{"formula": "tetragonal Cs₆Tl₃Ti₃Br₁₇Cl", "sg": "I4mm", "xc": "r2SCAN meta-GGA", "remark": "doubtful: the run may have ended in a false, metastable or unconverged electronic or spin state", "calculated largest gap near EF [eV]": 1.363, "calculated ε(lowest unoccupied) − ε(highest occupied) [eV]": 0.000}
{"formula": "MgTeMoO₆", "case": "vanadium replacing Mo in a sheet, 1 in 4", "xc": "HSE06 hybrid DFT", "calculated largest gap near EF [eV]": 2.841, "calculated ε(lowest unoccupied) − ε(highest occupied) [eV]": 0.574, "net spin magnetic moment per cell [μ_B]": 1, "highest spin magnetic moment among all atomic sites [μ_B]": 0.483}
{"formula": "K2NaGaH6", "sg": "Fm-3m", "xc": "SG4", "remark": "doubtful: the cell and its end members may not have kept one structure", "ΔH_mix relative to K₃GaH₆ (Fm-3m) and Na₃GaH₆ (Fm-3m) [meV/atom]": -72.46}
{"formula": "WReSeS₃", "case": "2D form", "xc": "DFT-LDA", "electronic density of states near the Fermi level (within about 0.4 eV) [states/eV per atom]": 0.421}
{"formula": "tetragonal TaMnRh₆", "sg": "P4/mmm", "case": "Nb_Ta, 1 in 4", "xc": "PET-OMat-S (machine-learned potential)", "energy of substitution [eV]": 0.33}
{"formula": "AgAuAl2O4", "sg": "P-6m2", "case": "neutral Au vacancy, 32-atom cell, from the pure elements", "xc": "HSE06 hybrid DFT", "remark": "doubtful: it includes the strain energy of another functional's geometry", "energy of formation [eV]": 0.25}
{"formula": "FePdNi2N", "sg": "P4/mmm", "xc": "DFT-LDA", "electronic density of states near the Fermi level (within about 0.4 eV) [states/eV per atom]": 1.026, "spin polarisation in the vicinity of the Fermi level [%]": -38.86, "highest spin magnetic moment among all atomic sites [μ_B]": 2.675}
{"formula": "monoclinic Y₃Sc₇", "sg": "C2/m", "case": "(100) slab, 8.3 Å film", "xc": "r2SCAN meta-GGA", "work function Φ [eV]": 3.11}
{"formula": "Ni2Zn2Ge", "sg": "P-3m1", "xc": "DFT (PBEsol)", "calculated band gap Eg [eV]": 0.00}
{"formula": "Hf3Zr2SSe9", "sg": "P3m1", "case": "Cl substituting for Se (site 1 of 9), 1 in 36", "xc": "optPBE-vdW", "remark": "doubtful: it includes the strain energy of another functional's geometry", "energy of substitution [eV]": -0.79}
{"formula": "monoclinic SrMg₃SnN₄", "sg": "Cm", "case": "(010) slab, 3.4 Å film", "xc": "r2SCAN meta-GGA", "electron affinity (EA) [eV]": 2.88}
{"formula": "monoclinic In₂Al₃P₅", "sg": "Cm", "case": "Va_Al⁰ (site 2 of 3), 30-atom cell", "xc": "r2SCAN meta-GGA", "remark": "doubtful: the moment doesn't fit the electron count, so bands are partly filled on this k-mesh", "calculated largest gap near EF [eV]": 1.104, "calculated ε(lowest unoccupied) − ε(highest occupied) [eV]": 0.000}
{"formula": "Ag3Zn3Al2", "sg": "C2/m", "case": "(010) surface, 4.6 Å film", "xc": "r2SCAN meta-GGA", "surface energy [J/m²]": 0.82}
{"formula": "orthorhombic NiPS", "sg": "Pca2₁", "case": "(100) slab, 10.9 Å film", "xc": "BEEF-vdW", "remark": "doubtful: it includes the strain energy of another functional's geometry", "surface energy [J/m²]": 0.44}
{"formula": "rhombohedral FeCo₃Si₄", "sg": "R3", "case": "Si_Fe⁰, 32-atom cell", "xc": "v2-sregTM", "electronic density of states near the Fermi level (within about 0.4 eV) [states/eV per atom]": 0.375, "net spin magnetic moment per cell [μ_B]": 0.012, "highest spin magnetic moment among all atomic sites [μ_B]": 0.004}
{"formula": "tetragonal CaPb₄Te₅", "sg": "I4/m", "xc": "r2SCAN meta-GGA", "heat of formation [eV/atom]": -0.79}